Simulation summary

Within r2SCAN+rVV10, AuSnSbTe3 (space group P21/m, monoclinic) is found to have a ΔE_f of -0.09 eV per atom.
Within r2SCAN meta-GGA, Ta14NbV (space group Cmmm, orthorhombic) is found to have a ΔE_f of 0.01 eV per atom.
Within r2SCAN meta-GGA, Na3LaEr2S6 (space group C2/m, monoclinic) is found to have a ΔE_f of -2.13 eV per atom.
Within r2SCAN+rVV10, C22H10Cl4N2 (space group P-1, triclinic) is found to have a ΔE_f of 0.06 eV per atom.
Ta5Al3 (space group C2/m, monoclinic) was studied in r2SCAN meta-GGA, where its ΔE_f equals -0.27 eV per atom.
Within r2SCAN meta-GGA, PuPd6Au (space group P4/mmm, tetragonal) is found to have a ΔE_f of -0.44 eV per atom.
K2PaOsO6 (space group Fm-3m, cubic) was studied in r2SCAN meta-GGA, where its ΔE_f equals -2.43 eV per atom.
Hf2CoAl3 (space group P63/mmc, hexagonal) was studied in r2SCAN meta-GGA, where its ΔE_f equals -0.52 eV per atom.
Within r2SCAN meta-GGA, Sr3MoO6 (space group P21/c, monoclinic) is found to have a ΔE_f of -2.86 eV per atom.
KHgCoCl5 (space group C2/c, monoclinic) was studied in r2SCAN+U+rVV10, where its ΔE_f equals -1.23 eV per atom.
La12AlSi5 (space group Immm) was studied in r2SCAN meta-GGA, where its ΔE_f equals -0.53 eV per atom.
Na3In3GeO8 (space group R-3m) was studied in r2SCAN meta-GGA, where its ΔE_f equals -1.87 eV per atom.
Within r2SCAN+rVV10, Ba6P2SBr2 (space group C2/m) is found to have a ΔE_f of -1.77 eV per atom.
SrAu6Ga (space group R-3m, rhombohedral) was studied in r2SCAN meta-GGA, where its ΔE_f equals -0.36 eV per atom.
Within r2SCAN meta-GGA, La2CuZnAs2O2 (space group P-4m2, tetragonal) is found to have a ΔE_f of -2.00 eV per atom.
Within r2SCAN meta-GGA, Ca4Mg3Cu (space group P4/mmm, tetragonal) is found to have a ΔE_f of -0.04 eV per atom.
Na2MnGeS4 (space group I-4, tetragonal) was studied in r2SCAN meta-GGA, where its ΔE_f equals -1.02 eV per atom.
Within r2SCAN meta-GGA, CuGa8 (space group I4/mmm) is found to have a ΔE_f of 0.13 eV per atom.
Sr2NiAuIn4 (space group Amm2) was studied in r2SCAN meta-GGA, where its ΔE_f equals -0.52 eV per atom.
Cs2GeW3O12 (space group C2) was studied in r2SCAN meta-GGA, where its ΔE_f equals -2.31 eV per atom.
Within r2SCAN meta-GGA, Ba2Mg4Sn3Bi (space group P-4m2, tetragonal) is found to have a ΔE_f of -0.58 eV per atom.
Within r2SCAN meta-GGA, Mg4InSn5 (space group P4/mmm, tetragonal) is found to have a ΔE_f of -0.04 eV per atom.
FeTa2S5 (space group Cmcm, orthorhombic) was studied in r2SCAN+rVV10, where its ΔE_f equals -1.02 eV per atom.
Pb4Bi2S7 (space group R-3m) was studied in r2SCAN+rVV10, where its ΔE_f equals -0.57 eV per atom.